Calculated properties

D03 GaMn3
functional: MACE-MPA-0 (machine-learned potential)
remark: not the ground state
bulk modulus: 131 GPa

Heusler NbCo2Al (space group Fm-3m), -0.5% uniaxial strain along [001]
functional: r2SCAN
volume: 13.1 Å³ per atom

AlNi2V (space group P4/mmm), -1% biaxial strain in the (001) plane
functional: r2SCAN
density of states within about 0.2 eV of the Fermi level: 0.887 states/eV per atom
mean Fermi velocity: 3.250 10⁵ m/s
energy relative to the unstrained cell: 0.865 meV/atom
mean in-plane stress, positive in tension: -1.570 GPa

CaRb2Se2O8 (space group R-3m)
functional: r2SCAN
bulk modulus: 46 GPa

LiLuNiPb (space group F-43m), +1% biaxial strain in the (001) plane
functional: r2SCAN
remark: doubtful: the k-points may have missed a band edge, or a crossing of bands
calculated smallest direct gap: 0.944 eV

cadmium tellurate (space group Pmn2_1)
functional: PBEsol
lowest optical phonon at the zone centre (negative if imaginary): 49.48 cm⁻¹

ordered ZnSe0.5S0.5 (space group Pmc2_1)
functional: DSH
onset of strong absorption (10 per μm): 4.582 eV
reflectance at 589 nm: 16.88 %
refractive index at 589 nm: 2.394
extinction coefficient at 589 nm: 0.000
refractive index at 193 nm: 3.115
extinction coefficient at 193 nm: 1.690

WNbNaO6 (space group P-42_1m), +0.5% biaxial strain in the (001) plane
functional: PET-MAD-S 1.6 (machine-learned potential)
energy relative to the unstrained cell: 0.506 meV/atom
mean in-plane stress, positive in tension: 1.298 GPa

CoSbS3 (space group C2/m)
functional: r²SCAN+rVV10
energy of formation: -0.30 eV per atom

Au2PdNi3Ta2 (space group Ibam), Ibam order with 25% unlike pairs
functional: PBEsol
energy of formation: -0.25 eV per atom

ZnBe4S5 (space group I-4m2)
functional: HSE06
remark: doubtful
mean electron mass: 0.42 electron masses

ordered Li4Sn0.5Ge0.5O4 (space group Amm2), +3% shear strain between [010] and [001]
functional: mBJ
calculated band gap: 5.19 eV

Y2AgCd (space group P4/mmm), +1.2% biaxial strain in the (001) plane
functional: HSE06
calculated band gap: 0.00 eV

In2AgNi2Co3 (space group R3m)
functional: r2SCAN
density of states within about 0.2 eV of the Fermi level: 0.736 states/eV per atom
spin polarisation near the Fermi level: -60.06 %
largest spin moment on one atom: 1.840 μB

Tl2SeCl4Br2 (space group I4/mmm), -1.5% biaxial strain in the (001) plane
functional: TM
mean electron mass: 0.55 electron masses

Fe2CoB2 (space group Immm)
functional: PBEsol
longest distance from Fe to its first shell of neighbours: 2.727 Å

NiTiSc (space group Pnma)
functional: HSE06
elastic Debye temperature: 410.4 K

V4AlSn (space group I422), on the lattice of Ta4AlSn
functional: r2SCAN
density of states within about 0.2 eV of the Fermi level: 0.814 states/eV per atom
shear modulus (Hill average): 37.43 GPa
Young's modulus (Hill average): 92.40 GPa
elastic constant C11: 96.62 GPa
elastic constant C12: 22.50 GPa
elastic constant C13: 29.87 GPa

AgScCa2S4 (space group P2/m), +2.4% uniaxial strain along [100], other dimensions held
functional: PBEsol
energy relative to the unstrained cell: 4.066 meV/atom
uniaxial stress, positive in tension: 2.765 GPa

O3-type sodium cobalt oxide, +1% uniaxial strain along [1-100]
functional: HSE03
calculated band gap: 3.68 eV

CoNi5S8 (space group F-43m), +0.8% uniaxial strain along [110]
functional: PET-MAD-S 1.6 (machine-learned potential)
volume: 14.6 Å³ per atom

NiRh7Pd2 (space group C2), +1.6% biaxial strain in the (001) plane
functional: r2SCAN
density of states within about 0.2 eV of the Fermi level: 1.384 states/eV per atom
spin polarisation near the Fermi level: -2.37 %
largest spin moment on one atom: 0.999 μB

VHf2Se4Te2 (space group Cm)
functional: MS-B86bl
net moment: 0.17 μB per atom

BiLa2AsO4Te2 (space group Amm2)
functional: HSE06
calculated smallest direct gap: 1.244 eV